Calculated properties

crystal, symmetry, case, functional, remark, result
elemental silicon-I, -, "substitutional Pt dopant complexed with a substitutional Te dopant, charge +1, spin 1/2, about Cs symmetry, nucleus: Si with 4 Si at 2.35 to 2.36 Å, 5.88 Å from the atom with the most spin, mean of 2 alike", PBEsol on HSE06 geometries, the isotropic part lacks core polarization, isotropic part of the ²⁹Si hyperfine tensor -24.7 MHz; axial spin-dipolar term b of the ²⁹Si A-tensor (A∥ = a_iso + 2b) -3.56 MHz
"sliding parallel MoSi2N4 bilayer, from AbBcBbA BcCaCcB to AbBcBbA CaAbAaC stacking", -, "biaxial strain of +4%, stacking sequence read from the bottom up, capital letters denote anions", optB86b-vdW, not checked against measurements, lattice constant (fixed at the monolayer value under this strain) 3.019 Å; change in electrostatic potential difference across the slab (vacuum above minus vacuum below) -431.4 mV; 2D ferroelectric polarization (half the magnitude of the out-of-plane dipole change per area on switching) 1.910 pC/m; critical shear stress for interlayer sliding 594 MPa; 2D elastic stiffness constant C11 of the monolayer 415.0 N/m; 2D elastic stiffness constant C12 of the monolayer 89.9 N/m
Si/Ti-terminated TiSi(210) with one outermost Si atom replaced by Zn, -, axis convention b < c < a, BEEF-vdW on rescaled rev-vdW-DF2 geometries, the same calculation in rev-vdW-DF2 missed its lab check on pure metals, formation energy of substitutional Zn on the Si site (referenced to the elemental solids) 1.45 eV; E_segr from a like site at 5.0 Å depth to this site (negative if exothermic) 0.18 eV
"H_i defect in amorphous Sn-Zn oxide, cation ratio Sn:Zn = 1:2", -, "154-atom cell, configuration 1, Fermi energy at the conduction band edge, ½H2 reference", r2SCAN, a learned potential made the glass; not checked against measurements, "formation energy at the most stable site in charge state +1 -1.32 eV; lowest formation energy over sites at charge -1, considering only hydride configurations at -1 0.42 eV"
gaseous CrO2H(NMe2), -, name: (dimethylamido)hydridodioxochromium, binary-encounter-Bethe (BEB) theory on G0W0 levels//ωB97X-D3(BJ), not checked against measurements, maximum total electron ionization cross section σ_max 14.9 Å²; energy of the electron-impact ionisation cross-section maximum 86 eV
V_N–F complex near the Si(001)/Si3N4 interface, -, 3.7 Å from interface 1 on the amorphous Si3N4 side, r2SCAN, one site in one model; shallow levels aren't counted, defect charge stable across the Si bandgap 0.00 e
zinc-blende ZnS, F-43m, Ge dopant on a S site, DD-RSH-CAM, this charge state isn't settled, "shortest Ge–S bond length, q = +4 2.39 Å; Ge off-site displacement, q = +4 1.86 Å; shortest Ge–Zn bond length, q = +1 2.61 Å; Ge off-site displacement, q = +1 0.02 Å; shortest Ge–Zn bond length, q = 0 2.39 Å; Ge off-site displacement, q = 0 0.09 Å"
CuAl2, I4/mcm, "Sc migration by the vacancy mechanism, on Al's site, paired with a vacancy of Al", r2SCAN, this method missed its lab check; an upper bound, Ea for diffusion at constant cv 0.58 eV